Computed values

Q: What does PBEsol on r2SCAN+rVV10 geometries give for the Mo/o-Hf₀.₅Zr₀.₅O₂/Mo stack in short circuit ((001)-oriented Pca2_1 film, (110)-oriented metal) (8 cation layers, chemically ordered alloy, body-centered cubic Mo strained into lattice match with the film, sharp-interface monodomain model, P relative to Fm-3m fluorite, top-interface O excess of 1/6 per terminating cation, polarized from bottom to top) (remark: not checked against measurements)?
A: The out-of-plane internal field E_int in the film (positive if parallel to the polarization) is 0.3 MV/cm.

Task: estimate the RPBE on r2SCAN+rVV10 geometries result for a shorted capacitor of polar (Pca21) Hf0.5Zr0.5O2 (001) between Ti-ended TiN(111) electrodes (8 cation planes thick, ordered alloy, rock-salt TiN strained to fit the film, abrupt single-domain model, polarization counted from cubic fluorite, with W in place of all the outermost cations and 1 O added for each outermost cation at its top interface, polarized away from the top interface) (remark: not checked against measurements; the film became distorted at an interface).
Answer: out-of-plane internal field E_int in the film (positive if parallel to the polarization) -9.5 MV/cm